α-quartz SiO2(10-10) with 7.6 vicinal silanols per nm², Al atom (in C2H6Al; bonded to 2 C, and to 2 O of the surface) of the adsorbed product of the step O-H* + AlMe3 → O-AlMe2* + CH4, coverage 0.76 per nm²
functional: HSE06 ΔSCF on r2SCAN+rVV10 geometries
remark: not checked against measurements; the product may have lower forms
Al 2p3/2 BE shift from Al bound to 3 C in gas-phase TMA: -0.45 eV

a-Al2O3 functionalized with OH at 7.2 groups/nm², surface Al atom (bonded to 4 O, and to N of the adsorbate; 1.0 Å below the adsorbate-free surface's top heavy atom) beside intact adsorbed Ta(NMe2)5, coverage = 0.45/nm2
functional: HSE06 ΔSCF on r2SCAN+rVV10 geometries
remark: its lab check passed, but had no case like this; one small patch, and a learned potential made the glass; the surface is metastable, as it has a lower form; partly dissociated, with a bond stretched by over 18%; at best metastable, as a reacted form is lower; a bond of the surface opens
Al 2p3/2 BE shift from the substrate signal: 0.20 eV

adsorbate-free Ru (0001) facet, Al atom (bonded to 3 Ru of the surface) of the adsorbed product of the step AlMe2* → AlMe* + Me* (earlier: AlMe3 monomer dissociates at its bond to Me), coverage = 0.99/nm2
functional: PBEsol ΔSCF on r2SCAN+rVV10 geometries
remark: not checked against measurements; one Me had left the Al atom beforehand, which the equation doesn't show; the product may have lower forms
core-level Al 2p3/2 binding-energy shift (relative to Al bonded to 3 C in gaseous AlMe3, after adding the adsorbate-free surface's work function): -2.00 eV

OH-terminated m-HfO2(-111) (terminal OH: 2.3 nm⁻², bridging OH: 2.3 nm⁻²), Al atom (bonded to 3 N, and to O of the surface) of intact adsorbed Al(NMe2)3, coverage = 0.76/nm2
functional: HSE06 ΔSCF on r2SCAN+rVV10 geometries
remark: not checked against measurements
core-level Al 2p3/2 binding-energy shift (relative to Al bonded to 3 N in gaseous Al(NMe2)3): -0.39 eV

bare RuAl(110), surface Al atom (bonded to 6 Ru and 3 Al, and to Ni of the adsorbate; 0.1 Å below the adsorbate-free surface's top heavy atom; one of 2 alike) beside intact adsorbed NiCp2, coverage 1.00 per nm²
functional: r2SCAN ΔSCF on r2SCAN+rVV10 geometries
remark: its lab check passed, but had no case like this; partly dissociated, with a bond stretched by over 18%
Al 2p3/2 BE shift from the substrate signal: -0.01 eV
Al 2p3/2 CLS in the initial-state approximation, relative to the substrate peak: 0.16 eV
Al 2p3/2 core-level shift from the substrate line (final-state part only): -0.17 eV

gaseous hydridodimethylaluminium (AlHMe2), Al atom (bonded to H and 2 C), isolated-molecule calculation
functional: all-electron r2SCAN ΔSCF on r2SCAN+rVV10 geometries
remark: its lab check passed, but lacked some of these elements
aluminum 2p3/2 core-electron binding energy shift (ΔCEBE) from Al bonded to 3 Cl in gaseous AlCl3: -2.73 eV

adsorbate-free Co (0001) facet, Al atom (bonded to 3 Cl, and to Co of the surface) of intact adsorbed AlCl3, coverage = 1.19/nm2
functional: r2SCAN ΔSCF on r2SCAN+rVV10 geometries
remark: not checked against measurements; at best metastable, as a reacted form is lower
Al 2p3/2 BE shift from Al with 3 bonded Cl neighbors in AlCl3 vapor (WF of the adsorbate-free surface added): -3.81 eV
initial-state Al 2p3/2 binding energy shift (vs. Al bound to 3 Cl in gaseous AlCl3, work function of the adsorbate-free surface added): -0.77 eV
final-state (FS) term of the Al 2p3/2 CLS (ref. Al bound to 3 Cl in AlCl3 gas, adsorbate-free surface WF added): -3.04 eV

clean (110) surface of GaAs, Al atom (bonded to 3 C, and to As of the surface) of intact adsorbed AlMe3, coverage = 0.74/nm2
functional: PBEsol ΔSCF on r2SCAN+rVV10 geometries
remark: not checked against measurements
Al 2p3/2 BE shift from Al bound to 3 C in gas-phase TMA: -1.27 eV

AlN(0001), with three F for every four top Al atoms, surface Al atom (bonded to H and 3 N; 1.9 Å below the adsorbate-free surface's top heavy atom) beside intact adsorbed SiH4, coverage 1.00 per nm²
functional: r2SCAN ΔSCF on r2SCAN+rVV10 geometries
remark: its lab check passed, but had no case like this; the slab has an unscreened polarization field; the slab's own field lowers the top's lines by roughly 0.55 eV against the substrate's; a bond of the surface opens
Al 2p3/2 BE shift from the substrate signal: 0.27 eV
Al 2p3/2 CLS in the initial-state approximation, relative to the substrate peak: 0.20 eV

clean (-111) face of ZrO2 in the monoclinic phase, Al atom (bonded to 2 C and Cl, and to O of the surface) of intact adsorbed AlMe2Cl, coverage = 0.75/nm2
functional: PBEsol ΔSCF on r2SCAN+rVV10 geometries
remark: not checked against measurements
ΔE_B(Al 2p3/2) relative to gaseous Me2AlCl (reference Al bound to 2 C and Cl): -2.24 eV

Ge(100)-(2×1) with two H atoms per dimer, one at each end, Al atom (in C2H6Al; bonded to 2 C, and to Ge of the surface) of the adsorbed product of the step Ge-H* + AlMe3 → Ge-AlMe2* + CH4, coverage = 0.78/nm2
functional: HSE06 ΔSCF on r2SCAN+rVV10 geometries
remark: not checked against measurements; the product may have lower forms
Al 2p3/2 BE shift from Al bound to 3 C in gas-phase TMA: -1.29 eV

clean (100) surface of TiN, Al atom (bonded to C and 2 Cl, and to N of the surface) of intact adsorbed AlMeCl2, coverage = 0.86/nm2
functional: r2SCAN ΔSCF on r2SCAN+rVV10 geometries
remark: not checked against measurements
core-level Al 2p3/2 binding-energy shift (relative to Al bonded to C and 2 Cl in gaseous AlMeCl2, after adding the adsorbate-free surface's work function): -4.08 eV
initial-state part of the Al 2p3/2 shift (relative to Al bonded to C and 2 Cl in gaseous AlMeCl2, after adding the adsorbate-free surface's work function): -1.71 eV
final-state (screening) part of the Al 2p3/2 shift (relative to Al bonded to C and 2 Cl in gaseous AlMeCl2, after adding the adsorbate-free surface's work function): -2.37 eV